DFT results

ZrWS₃Se in No. 156 by r2SCAN+rVV10 => mass per unit volume 5.973 g/cc, mean NN distance 2.509 angstrom, cell length a 3.492 angstrom, c 11.85 angstrom, mean W-site bond distance (CN = 6) 2.510 angstrom
TaNbAu in No. 129 by DFT (r2SCAN) => mass per unit volume 14.72 g/cc, mean NN distance 2.829 angstrom, cell length a 3.364 angstrom, c 9.390 angstrom, mean Au-site bond distance (CN = 14) 3.023 angstrom
MgBe₃H₄F₄ in No. 5 by DFT (r2SCAN) => mass per unit volume 1.515 g/cc, mean NN distance 1.504 angstrom, cell length a 6.569 angstrom, cell length b 6.867 angstrom, c 6.399 angstrom, lattice angle β of the conventional cell 94.00 deg
In₂CuGa₃O₆ in No. 12 by DFT (r2SCAN) => mass per unit volume 6.826 g/cc, mean NN distance 2.011 angstrom, cell length a 5.151 angstrom, cell length b 8.894 angstrom, c 6.578 angstrom, lattice angle β of the conventional cell 105.0 deg
Y2TiAl9 in P-3m1 by DFT (r2SCAN) => mass per unit volume 3.636 g/cc, mean NN distance 2.851 angstrom, cell length a 5.872 angstrom, c 7.165 angstrom, average distance between Y and its 12 nearest neighbours 2.960 angstrom, average distance between Ti and its 12 nearest neighbours 2.882 angstrom
Ag₂ZnSiTe₄ in No. 82 by DFT (r2SCAN) => mass per unit volume 5.693 g/cc, mean NN distance 2.618 angstrom, cell length a 6.334 angstrom, c 11.92 angstrom, average distance between Ag and its 4 nearest neighbours 2.793 angstrom
NaCa₂CsCl₆ in No. 146 by DFT (r2SCAN) => mass per unit volume 2.515 g/cc, mean NN distance 2.803 angstrom, cell length a 7.362 angstrom, c 18.93 angstrom, mean Ca-site bond distance (CN = 6) 2.733 angstrom
Nb4ZnSiC2 in P-6m2 by DFT-PBEsol => mass per unit volume 7.269 g/cc, mean NN distance 2.312 angstrom, cell length a 3.163 angstrom, c 12.90 angstrom, mean Si-site bond distance (CN = 12) 2.907 angstrom